Calculated properties

O-terminated TiN(111) (1 ML of O on the sites of the next N layer, with H on one third of the O atoms), C atom (in C5H9N2, which has no bond to the surface; bonded to H and 2 N) of reacted 1,3-dimethylimidazol-2-ylidene (turned into C5H9N2 (with H from the slab, with no bond to the surface)), surface concentration Γ = 1.08 nm⁻²; r2SCAN ΔSCF on r2SCAN+rVV10 geometries (remark: its lab check passed, but had no case like this; an idealized termination; other products may be lower; a charge-transfer final state, so the main line may lie higher); C 1s binding energy (referenced to the Fermi level, calibrated to one measured line): 286.98 eV
reaction SiH$_{3}$(OH)(g) → SiH$_{3}$(g) + OH(g); CCSD(T)//ωB97X-D3(BJ) (remark: not checked against measurements); bond dissociation energy at 0 K: 5.24 eV
(2×2) phase of oxygen on Ru(0001) (0.25 monolayer, threefold hcp sites) after fluorine adsorption to a coverage of 7.9 atoms nm⁻², reaction F(g) → F(surface), cell area 1.01 nm²; rev-vdW-DF2//r2SCAN+rVV10 (remark: r2SCAN+rVV10 missed its lab check); average reaction energy from zero to this coverage: -4.08 eV
twofold-coordinated N with a dangling bond (bonded to two Si) near Si$_{3}$N$_{4}$/GaN interfaces on polar GaN faces, 4.8 Å into the amorphous Si3N4 from interface 2, the N face, (000-1), of GaN against Si3N4, total charge 0, reaction: N• + H2 → N-H + H; r2SCAN+rVV10 + transition-state theory with a kT/h prefactor (remark: one path at one site in one model; not checked against measurements); log10(k$_{rev}$/s⁻¹) with zero-point energy correction at 125 °C: 7.3; log10(k$_{rev}$/s⁻¹) with zero-point energy correction at 400 °C: 9.9
dissociative (e,2e) reaction of gas-phase MoO$_{2}$ leading to neutral MoO and the O⁺ ion; ωB97M-V//ωB97X-D3(BJ) (remark: not checked against measurements); thermodynamic energy threshold E$_{thr}$ at 0 K: 20.04 eV
an isolated pair of neutral Mn and Ta atoms, lowest electronic state found, head-on collision, by centre-of-mass energy; scalar-relativistic MP2 (remark: not checked against measurements); closest-approach distance at 300 eV: 0.831 angstrom; closest-approach distance at 1000 eV: 0.630 angstrom; closest-approach distance at 3000 eV: 0.4561 angstrom
reaction W(N(CH3)2)2* + H* → W(N(CH3)2)* + HN(CH3)2* on W(110); r2SCAN+rVV10//rev-vdW-DF2 (remark: this method puts whole depositions too far uphill); reaction energy relative to isolated adsorbed species, without coadsorbate interactions: 1.80 eV
gaseous RuCl2(CO)2, name: dicarbonyldichlororuthenium; ωB97M-V//ωB97X-D3(BJ); weight of Ru-centered 4d orbitals in the relaxed anion's excess-electron orbital: 58 %; weight of Cl-centered 3p orbitals in the relaxed anion's excess-electron orbital: 30 %; weight of O-centered 2p orbitals in the relaxed anion's excess-electron orbital: 6 %; weight of C-centered 2p orbitals in the relaxed anion's excess-electron orbital: 4 %; root-mean-square radius of the excess electron's orbital at the optimized anion geometry: 1.8 angstrom
planar-constrained hexagonal h-GaN with 16.7% of the cations replaced by Er, relaxed lattice parameters and positions (zero stress), one Ga$_{40}$Er$_{8}$N$_{48}$ SQS, no configurational averaging; PBEsol (remark: not checked against measurements); unit-cell parameter a: 3.422 angstrom; cell length c: 4.715 angstrom
polar orthorhombic (Pca21) Hf$_{0.5}$Zr$_{0.5}$O$_{2}$ with Cd on 3.12% of the cation sites and compensating vacancies on 1.56% of the O sites, fully relaxed, one Zr$_{16}$Hf$_{15}$CdO$_{63}$ SQS, uniform switching through the tetragonal P4_2/nmc structure; LDA (remark: the same calculation in r2SCAN+rVV10 missed its lab check; real films switch at far lower fields); forward intrinsic coercive field (maximum-slope estimate from the switching path): 10.6 MV/cm; backward-switching intrinsic E$_{c}$, from the steepest gradient of the energy–polarization path: 9.7 MV/cm
elemental rhodium (Rh) in Fm$\bar{3}$m, no. 225, (111)[11$\bar{2}$] shear superimposed on a constant hydrostatic tensile stress of 2 GPa, other stress components relaxed, stress and strain relative to the hydrostatic state; RPBE (remark: not checked against measurements); ideal shear strength (first maximum of the true stress): 10.9 GPa; engineering shear strain γ$_{m}$ corresponding to the stress maximum: 15.1 %
hexagonal La2O3 in P-3m1, Al on La's site next to interstitial O, in its lowest form at each charge; HSE06 (remark: the supercell may bias an open shell's anisotropy; it may have changed its form; not checked against measurements); strain-induced shift in formation energy under +2% in-plane biaxial strain on (001), q = +1, E$_{F}$ = E$_{VBM}$: 321 meV
β-Si$_{3}$N$_{4}$(0001) with NH$_{2}$ and NH coverages of 6.0 and 6.0 nm⁻², band of the Hf-N stretch of NH2 bonded to Hf (mixed with the rock of NH2 bonded to Hf and Si; motion of the slab's own bonds; one mode per cell) at the reacting site after the step N-HfCl3* + NH3 → N-HfCl2(NH2)* + HCl (earlier: HfCl4 binds at N-H and loses Cl as HCl), simulation cell of 1.5 nm²; rev-vdW-DF2 (remark: the product may have lower forms); ⟨d⟩ of the stretching bonds: 2.119 angstrom
Mo(110) (clean surface), reaction MoCl5 → MoCl4* + Cl* at a full inhibitor layer of butylphosphonic acid (bound by BuPO3H2 → PC4H10O3* + ½ H2; 5.9 per nm²), less one molecule per cell,, 1.54 nm² periodic slab, gas held at 10 Pa; transition-state theory on rev-vdW-DF2//r2SCAN+rVV10 (remark: not checked against measurements; a product has no bond to the surface, and might desorb; an unconfirmed saddle; each molecule is taken to wait as the bound ion; the adsorbed precursor is ionized, so this holds only at about one per cell; the inhibitors move aside, over an unknown barrier; the product can fall back, so it assumes a further step that takes 1 s; the reference layer relaxed to a lower form; with estimated vibrations); base-10 logarithm of the per-site net rate in s⁻¹ at 250 °C, assuming no competing reactions: -4.7; base-10 logarithm of the per-site net rate in s⁻¹ at 400 °C, assuming no competing reactions: -4.2; base-10 logarithm of the per-site net rate in s⁻¹ at 550 °C, assuming no competing reactions: -5.8
the aqueous conversion of [Co(C2H3O2)(H2O)5]⁺ (octahedral, quartet, ligand bound by 1 carboxyl O) to [Co(C2H3O2)(H2O)3]⁺ (trigonal bipyramidal, quartet, ligand bound by 2 carboxyl O), balanced by liquid water; ligand, in any protonation state: acetate; PBE0-D3(BJ)/SMD//B3LYP-D4 with no outer waters (remark: not checked against measurements); standard-state Gibbs free energy change (25 °C): 13.2 kJ/mol
initially bare Cu(111), after adsorbing 9.1 Cl per nm², removal of one surface atom as Cu(g), 0.66 nm² cell; r2SCAN+rVV10 (remark: not checked against measurements; an upper bound); minimum removal energy over the sites sampled, any ligands coming from the surface: 4.40 eV
Ag_3 on H-terminated Si(100)-(2×1), one H per dimer atom, lowest-lying isomer found, unreacted with the support; PBEsol (remark: the same calculation in r2SCAN+rVV10 missed its lab check; the flat form isn't level); binding energy per atom relative to isolated adatoms (positive = bound): 0.32 eV; E$_{detach}$ (one atom to an isolated adatom): 0.47 eV; E/atom above the bulk metal: 1.26 eV; E$_{b}$ = (E$_{slab}$ + n E$_{atom}$ − E$_{cluster}$/slab)/n: 1.83 eV
the gas-phase dissociative ionization e⁻ + SH → S + H⁺ + 2 e⁻; CCSD(T)//ωB97X-D3(BJ) (remark: not checked against measurements); thermodynamic energy threshold E$_{thr}$ at 0 K: 17.19 eV
HfO$_{2}$/SiO$_{2}$ (IL)/Si(110), Hf atom (bonded to 5 O at 1.94 to 2.12 Å; 0.5 Å into the amorphous SiO2 from the SiO2/HfO2 interface nearest the channel's lower face) in a stack; HSE06 ΔSCF (remark: atoms' shifts narrowly missed their lab check; one small model of the interface; a final state kept from drawing electrons into an empty level; the frozen core made Hf's shifts 21% too large in test molecules; includes this model's interface dipole); Hf 4f core-level shift with respect to the mean binding energy in the a-HfO$_{2}$ interior: -0.10 eV
wurtzite Al0.75Sc0.25N with compensating vacancies on 4.17% of the cation sites and compensating vacancies on 4.17% of the N sites, stress-free, one quasi-random Al34Sc12N46 cell, single domain; r2SCAN+rVV10; e33: 2.82 C/m²; e31: -0.58 C/m²; e15: -0.18 C/m²; piezoelectric stress constant e$_{31}$,f of a clamped thin film: -2.35 C/m²
gas-phase EI fragmentation pathway Co(CO)$_{2}$(NO)(NH$_{3}$) + e⁻ → [Co(CO)$_{2}$(NO)]⁺ + NH$_{3}$ + 2e⁻; r2SCAN-D4//ωB97X-D3(BJ) (remark: not checked against measurements); thermodynamic energy threshold E$_{thr}$ at 0 K: 9.21 eV
monoclinic (P21/c) HfO2 with N on 3.12% of the anion sites and F on 3.12% of the anion sites, variable-cell relaxation to zero stress, Hf$_{32}$O$_{60}$N$_{2}$F$_{2}$ supercell; r2SCAN+rVV10; mean static relative permittivity at constant strain: 17.1; lowest principal static κ at fixed strain: 14.4; middle principal static relative permittivity at fixed strain: 18.0; ε$_{max}$^S (static, largest principal value): 18.9
bare Ru(0001) versus amorphous SiO2 with 4.1 F per nm², initial uptake of tricarbonyl(trimethylenemethane)ruthenium after the inhibitor aniline (100 Pa; a layer with a one-molecule gap in each cell wherever it stays), gas-phase precursor at a pressure of 10 Pa; transition-state theory on rev-vdW-DF2//r2SCAN+rVV10 (no better than guessing on published processes) (remark: this method missed its lab check on sticking probabilities; first steps on ideal surfaces, not a film's selectivity; one patch of a glass that a learned potential made; the slab has a lower form; this approach missed its lab check on selectivity; uptake on Ru(0001) may be too high; uptake on fluorinated SiO2 may be too low); log10 of the uptake rate on Ru(0001) over that on fluorinated SiO2 (150 °C): 22.4; log10 of the uptake rate on Ru(0001) over that on fluorinated SiO2 (250 °C): 18.8; log10 of the uptake rate on Ru(0001) over that on fluorinated SiO2 (350 °C): 16.3
IrH(CO)$_{4}$* → IrH(CO)$_{3}$* + CO* on Ir(111); harmonic transition-state theory on r2SCAN+rVV10//rev-vdW-DF2 (remark: the same calculation in rev-vdW-DF2 missed its lab check on barriers; it probably has a faster way to split; no saddle, as the path falls straight to the products; a reactant or product has no intact minimum); common logarithm of the rate constant of the back reaction in s⁻¹ per site, at 300 °C and unit coverages: 1.8
a 3-atom Mn cluster on bare monoclinic HfO2(-111), unreacted with the surface; PBEsol (remark: the same calculation in r2SCAN+rVV10 missed its lab check); energy of the heaped or upright form less the flat-lying form: 0.53 eV
InGaZnO$_{4}$ (amorphous), O atom (bonded to 1 Ga and 2 Zn; 2.51 Å from the defect) at an O vacancy (charge +2; the missing O was bonded to 2 In and 2 Zn; nearest metals Zn at 2.1 Å, In at 2.3 Å, In at 2.4 Å, Zn at 2.6 Å and Ga at 3.2 Å); r²SCAN (remark: not checked against measurements; a learned potential made the glass; without the cell's charged background, about 0.2 eV higher per unit of positive charge; with the core hole its sign may differ); initial-state oxygen 1s core-electron binding energy minus its mean value in the film without defects: -0.05 eV; change in the atom's initial-state O 1s binding energy on introducing the defect: 0.65 eV
α-cristobalite SiO$_{2}$(101) with single silanols (one OH per surface Si) at 4.9 per nm², reaction O-Zr(C5H5)(NMe2)2* + O3 → O-Zr(NMe2)2(C5H5O3)* (oxidant's insertion; following O-H* + ZrCp(NMe2)3 → O-Zr(C5H5)(NMe2)2* + HNMe2; the grafted Zr is bonded to one O of the surface), surface supercell of 1.63 nm²; HSE06-D3(BJ)//r2SCAN+rVV10 (remark: not checked against measurements; an electron probably moves on adsorption; the surface has already gained unpaired spins); adsorption energy before reaction, E(adsorbed) − E(separated): -0.77 eV
H-adsorbed bixbyite-phase In$_{2}$O$_{3}$(111) (surface density 10.1 H nm⁻², no preadsorbed species), removal of one surface atom as H2O(g), cell area 1.78 nm²; rev-vdW-DF2//r2SCAN+rVV10 (remark: not checked against measurements; a rebuilt layer, which a real surface needn't reach; an upper bound; electrons probably enter the slab's conduction band, so it's sensitive to the cell and method); minimum removal energy over the sites sampled, any ligands coming from the surface: 0.73 eV
Ga in place of one Mo atom 5.0 Å below the Si-terminated tetragonal MoSi2(112) surface; RPBE on rescaled rev-vdW-DF2 geometries (remark: the same calculation in rev-vdW-DF2 missed its lab check on pure metals); substitution energy of Ga for Mo (Ga referenced to gas-phase GaH$_{3}$ minus 3/2 H$_{2}$, Mo to solid Mo): 2.49 eV
amorphous In-Ga-Zn-O (In:Ga:Zn = 1:1:2), Zn atom (bonded to 4 O and 1 H; to 4 O without the defect; 1.85 Å from the defect) at interstitial H (charge -1; as H on metal; nearest metals Zn at 1.6 Å, Zn at 1.9 Å, Zn at 2.6 Å, Ga at 2.8 Å and Zn at 3.2 Å); HSE06 on r2SCAN geometries (remark: such values missed their lab check; a learned potential made the glass; usually not the lowest form at this charge); C_Q(⁶⁷Zn): 14.7 MHz
single gas-phase pair of neutral Mg and K atoms, ΔE = E$_{pair}$ − ΣE_atom, lowest electronic state identified; scalar-relativistic Hartree-Fock (remark: not checked against measurements); V(r = 1.5 Å): 14.22 eV; V(r = 1.6 Å): 10.75 eV; V(r = 1.8 Å): 6.646 eV; V(r = 2 Å): 4.454 eV; V(r = 2.2 Å): 3.116 eV; V(r = 2.4 Å): 2.191 eV
wurtzite zinc monoxide in P6$_{3}$mc, no. 186, Ti$_{\mathrm{Zn}}$ center; DD-RSH-CAM (remark: this method missed its lab check on levels); zero-phonon energy for hole capture at a centre of charge +1: 3.56 eV; reorganization energy for hole capture by the q = +1 defect: 1.36 eV; mean phonon energy E$_{ph}$ for capture of a hole by the +1 charge state: 76 meV; lower bound on the Huang–Rhys factor S for hole capture in charge state +1: 17.9; classical NMP hole-capture barrier (initial charge state +1): 0.89 eV; peak emission energy E$_{em}$ for hole capture at charge +1 (if radiative): 2.20 eV